DFT results

| Compound | Symmetry | System | Theory | Average κ_lat (r2SCAN+vdW, 300 K) [W m⁻¹ K⁻¹] | Minimum over directions of the lattice thermal conductivity κl at 300 K from r2SCAN Boltzmann transport [W m⁻¹ K⁻¹] | max-to-min anisotropy ratio of the phonon thermal conductivity at 300 K from r²SCAN BTE calculations | r2SCAN Boltzmann-equation mean phonon linewidth relative to frequency at 300 K [%] | r2SCAN BTE coherent share of κ_lat at 300 K [%] |
|---|---|---|---|---|---|---|---|---|
| Be3SiSb2Te2 | P-4m2 | temperature: 300 | Boltzmann equation in r2SCAN+rVV10 | 58.5 | 45.17 | 1.44 | 0.22 | 0.07 |
| Zn2TeSe | I-42d | temperature: 300 | Boltzmann equation in r2SCAN+rVV10 | 11.6 | 11.47 | 1.02 | 0.95 | 1.68 |